{"compound": "ferric oxide", "space_group": "Ia-3", "method": "PBEsol+DMFT at 600 K with no U on the anions, paramagnetic, at long wavelengths", "static electronic refractive index (DFT+DMFT)": 1.92, "experiment": "Fe2O3 (hematite, R-3c): refractive index 3.22 (at 589 nm)"}
{"compound": "Sr4Fe4O11", "space_group": "Cmmm", "system": "double counting: following, bands: pbesol, kelvin: 600, wavelength: 633", "method": "PBEsol+DMFT at 600 K with no U on the anions, paramagnetic, at long wavelengths", "static electronic refractive index (DFT+DMFT)": 3.20}
{"compound": "Co2CrRh3S8", "space_group": "R-3m", "system": "double counting: following, bands: r2scan, kelvin: 600, wavelength: 633", "method": "r²SCAN+DMFT at 600 K with no U on the anions, paramagnetic, at long wavelengths", "static electronic refractive index (DFT+DMFT)": 4.13}
{"compound": "Ta2VO6", "space_group": "P4_2/mnm", "system": "double counting: following, bands: r2scan, kelvin: 600, wavelength: 633", "method": "r²SCAN+DMFT at 600 K with no U on the anions, paramagnetic, at long wavelengths", "static electronic refractive index (DFT+DMFT)": 2.30}
{"compound": "ramsdellite MnO2", "space_group": "Pnma", "system": "double counting: following, bands: pbesol, kelvin: 600, wavelength: 633", "method": "PBEsol+DMFT at 600 K with no U on the anions, paramagnetic, at long wavelengths", "static electronic refractive index (DFT+DMFT)": 2.87, "experiment": "MnO2 (pyrolusite, P42/mnm): refractive index 2.4 (at 589 nm)"}
{"compound": "ferberite (iron tungstate)", "system": "double counting: following, bands: pbesol, kelvin: 600, wavelength: 633", "method": "PBEsol+DMFT at 600 K with no U on the anions, paramagnetic, at long wavelengths", "static electronic refractive index (DFT+DMFT)": 2.46, "experiment": "FeWO4 (ferberite, P2/c): refractive index 2.305 (single listed value for biaxial crystal)"}
{"compound": "Pr2Fe2O3Te2", "space_group": "I4/mmm", "system": "double counting: following, bands: pbesol, kelvin: 600, wavelength: 633", "method": "PBEsol+DMFT at 600 K with no U on the anions, paramagnetic, at long wavelengths", "static electronic refractive index (DFT+DMFT)": 2.83}
{"compound": "Ni3MnO6", "space_group": "P-1", "system": "double counting: following, bands: r2scan, kelvin: 600, wavelength: 633", "method": "r²SCAN+DMFT at 600 K with no U on the anions, paramagnetic, at long wavelengths", "static electronic refractive index (DFT+DMFT)": 3.56}
{"compound": "Ba2Mn2TiSi2O9(PO4)", "space_group": "P-1", "method": "PBEsol+DMFT at 600 K with no U on the anions, paramagnetic, at long wavelengths", "static electronic refractive index (DFT+DMFT)": 1.94}
{"compound": "vanadium monoxide", "space_group": "Cmcm", "method": "r²SCAN+DMFT at 600 K with no U on the anions, paramagnetic, at long wavelengths", "static electronic refractive index (DFT+DMFT)": 2.45}
{"compound": "VWO4", "space_group": "P2/c", "system": "double counting: following, bands: r2scan, kelvin: 600, wavelength: 633", "method": "r²SCAN+DMFT at 600 K with no U on the anions, paramagnetic, at long wavelengths", "static electronic refractive index (DFT+DMFT)": 2.43}
{"compound": "MnRh2O4", "space_group": "Fd-3m", "system": "double counting: following, bands: pbesol, kelvin: 600, wavelength: 633", "method": "PBEsol+DMFT at 600 K with no U on the anions, paramagnetic, at long wavelengths", "static electronic refractive index (DFT+DMFT)": 2.73}
{"compound": "Fe2Pt2O7", "space_group": "P2_1/c", "method": "PBEsol+DMFT at 600 K with no U on the anions, paramagnetic, at long wavelengths", "static electronic refractive index (DFT+DMFT)": 2.99}
{"compound": "MgV2O4", "space_group": "I4_1/a", "system": "double counting: following, bands: r2scan, kelvin: 600, wavelength: 633", "method": "r²SCAN+DMFT at 600 K with a U on the anions, paramagnetic, at long wavelengths", "static electronic refractive index (DFT+DMFT)": 1.92}
{"compound": "NbMoO4", "space_group": "P-42_1m", "method": "r²SCAN+DMFT at 600 K with no U on the anions, paramagnetic, at long wavelengths", "static electronic refractive index (DFT+DMFT)": 2.87}
{"compound": "Nb5V4O12", "space_group": "Pmn21", "system": "double counting: following, bands: r2scan, kelvin: 600, wavelength: 633", "method": "r²SCAN+DMFT at 600 K with no U on the anions, paramagnetic, at long wavelengths", "static electronic refractive index (DFT+DMFT)": 3.17}
{"compound": "spinel CoRh2S4", "system": "double counting: following, bands: r2scan, kelvin: 600, wavelength: 633", "method": "r²SCAN+DMFT at 600 K with no U on the anions, paramagnetic, at long wavelengths", "static electronic refractive index (DFT+DMFT)": 4.24}
{"compound": "Nb2V4O9", "space_group": "Pbcn", "method": "r²SCAN+DMFT at 600 K with no U on the anions, paramagnetic, at long wavelengths", "static electronic refractive index (DFT+DMFT)": 2.36}
{"compound": "YMoO3", "space_group": "Pnma", "system": "double counting: following, bands: r2scan, kelvin: 600, wavelength: 633", "method": "r²SCAN+DMFT at 600 K with no U on the anions, paramagnetic, at long wavelengths", "static electronic refractive index (DFT+DMFT)": 2.63}
{"compound": "Cr3VO6", "space_group": "R32", "method": "r²SCAN+DMFT at 600 K with no U on the anions, paramagnetic, at long wavelengths", "static electronic refractive index (DFT+DMFT)": 2.73}
{"compound": "TlBiNiMnO6", "space_group": "P-1", "method": "r²SCAN+DMFT at 600 K with no U on the anions, paramagnetic, at long wavelengths", "static electronic refractive index (DFT+DMFT)": 2.96}
{"compound": "HgNiMn2O6", "space_group": "R-3", "system": "double counting: following, bands: r2scan, kelvin: 600, wavelength: 633", "method": "r²SCAN+DMFT at 600 K with no U on the anions, paramagnetic, at long wavelengths", "static electronic refractive index (DFT+DMFT)": 2.71}
{"compound": "AlVWO6", "space_group": "Pbcn", "method": "r²SCAN+DMFT at 600 K with no U on the anions, paramagnetic, at long wavelengths", "static electronic refractive index (DFT+DMFT)": 2.53}
{"compound": "NbV3O6", "space_group": "R3", "system": "double counting: following, bands: r2scan, kelvin: 600, wavelength: 633", "method": "r²SCAN+DMFT at 600 K with no U on the anions, paramagnetic, at long wavelengths", "static electronic refractive index (DFT+DMFT)": 2.89}
{"compound": "Cr2O3", "space_group": "R-3c", "system": "double counting: fixed, bands: r2scan, kelvin: 600, wavelength: 633", "method": "r²SCAN+DMFT at 600 K with no U on the anions and a fixed double counting, paramagnetic, at long wavelengths", "static electronic refractive index (DFT+DMFT)": 2.88, "experiment": "Cr2O3 (eskolaite, R-3c): refractive index 2.5 (approximate value)"}
{"compound": "LiPr2FeO6", "space_group": "P2_1/c", "system": "double counting: following, bands: pbesol, kelvin: 600, wavelength: 633", "method": "PBEsol+DMFT at 600 K with no U on the anions, paramagnetic, at long wavelengths", "static electronic refractive index (DFT+DMFT)": 2.73}
{"compound": "Nb3V3O8", "space_group": "P-1", "method": "r²SCAN+DMFT at 600 K with no U on the anions, paramagnetic, at long wavelengths", "static electronic refractive index (DFT+DMFT)": 3.19}
{"compound": "Nb6V3O11", "space_group": "C2", "method": "r²SCAN+DMFT at 600 K with no U on the anions, paramagnetic, at long wavelengths", "static electronic refractive index (DFT+DMFT)": 3.32}
{"compound": "TiTaO4", "space_group": "P2_1/c", "system": "u: 5.0, double counting: following, bands: r2scan, kelvin: 600, wavelength: 5000", "method": "r²SCAN+DMFT at 600 K with U = 5 eV and no U on the anions, paramagnetic, at long wavelengths", "static electronic refractive index (DFT+DMFT)": 2.69}
{"compound": "NiTcO3", "space_group": "R-3", "system": "u: 8.8, double counting: following, bands: r2scan, kelvin: 600, wavelength: 633", "method": "r²SCAN+DMFT at 600 K with U = 8.8 eV and no U on the anions, paramagnetic, at long wavelengths", "static electronic refractive index (DFT+DMFT)": 3.21}
{"compound": "TiV6O8", "space_group": "I-42m", "system": "double counting: following, bands: r2scan, kelvin: 600, wavelength: 633", "method": "r²SCAN+DMFT at 600 K with no U on the anions, paramagnetic, at long wavelengths", "static electronic refractive index (DFT+DMFT)": 2.25}
{"compound": "bismuth nickelate", "space_group": "P-1", "system": "double counting: following, bands: r2scan, kelvin: 600, wavelength: 633", "method": "r²SCAN+DMFT at 600 K with no U on the anions, paramagnetic, at long wavelengths", "static electronic refractive index (DFT+DMFT)": 3.44}